[DFT (PBEsol)] Co5Rh6Al5 (space group Pmma) (remark: the magnetic order is undecided): largest atom-resolved magnetic moment = 1.88 μB, spontaneous magnetization = 0.54 T, absolute spin polarisation at the Fermi level = 43 %, min(E_non-FM) − E_FM = 0.0 meV per magnetic atom